First-principles data

B3 AlP / GW (G0W0 from PBE) / computed E_g 2.3 eV; vs measured: band gap = 2.43 eV (zincblende, 300 K, indirect)